Calculated properties

bixbyite indium oxide (Ia-3), pair made of a missing indium atom and a tungsten-for-indium substitution, charge +1, spin 1/2, on the In site with 6 O at a mean 2.18 Å and the In site with 6 O at a mean 2.19 Å, about C1 symmetry, nucleus: In with 6 O at 2.10 to 2.27 Å, 2.22 Å from the atom with the most spin by PBEsol on HSE06 geometries (remark: this charge is never the stable one; the sign means little, as η is near 1) => quadrupolar coupling constant C_Q of ¹¹⁵In 150 MHz
InGaZnO4 (IGZO) (P2/m), pair made of a missing oxygen atom and antisite zinc on the gallium sublattice, Ga and Zn ordered in rows, charge 0, spin 1/2, on the O site with 2 Ga and 2 Zn at a mean 1.99 Å, about Cs symmetry, nucleus: In with 6 O at 2.15 to 2.21 Å, 3.57 Å from the atom with the most spin, mean of 2 alike by r2SCAN on HSE06 geometries (remark: this charge is never the stable one) => quadrupolar coupling constant C_Q of ¹¹⁵In 135 MHz, net spin within the atom's Voronoi cell 0.003 electrons